Computed values

PET-OMat-S (machine-learned potential) run on Hg3S2Se [P-4m2, no. 115], P-4m2 order with 22% unlike pairs finished: V/N = 28.2 Å^3/atom
DFT-PBEsol run on Mg2MoO5 [Cmcm, no. 63] finished: V/N = 11.9 Å^3/atom
DFT-PBEsol run on Co3Cu3Al2 [Amm2, no. 38] finished: V/N = 11.3 Å^3/atom
DFT-PBEsol run on Ca8InN4 [R-3m, no. 166] finished: V/N = 25.3 Å^3/atom
DFT-PBEsol run on Co2Pd7 [P-31m] finished: V/N = 13.8 Å^3/atom
rVV10 run on C16H20S2 [P-1], at 2 GPa finished: V/N = 8.2 Å^3/atom
DFT-PBEsol run on Zr4RhCo3 [P4/mmm] finished: V/N = 15.9 Å^3/atom
vdW-DF-cx run on Co3CuInSn [P3m1, no. 156] finished: V/N = 13.7 Å^3/atom
HSE06+D3 run on C6HCl2N3O6 [C2, no. 5], at 1.5 GPa finished: V/N = 12.6 Å^3/atom
DFT-PBEsol run on Sc2MnTeO8 [Cmmm, no. 65], spins alternating (110) planes finished: V/N = 11.2 Å^3/atom
DFT-r2SCAN run on Cd2HgZnSe4 [Pm, no. 6] finished: V/N = 27.4 Å^3/atom
HSE06+D3(BJ) run on W3S2Se2Te2 [P3m1, no. 156] finished: V/N = 20.0 Å^3/atom
DFT-PBEsol run on Rh3Co13 [Cmm2], +1% biaxial strain in the (010) plane finished: V/N = 11.2 Å^3/atom
SG4 run on SnGe2Si13 [P-42m, no. 111] finished: V/N = 20.9 Å^3/atom
PET-OMat-S (machine-learned potential) run on Pd2Ni13 [P-1] finished: V/N = 11.4 Å^3/atom
PET-OMat-S (machine-learned potential) run on K3NaNb4O12 [Im-3m, no. 229] finished: V/N = 13.2 Å^3/atom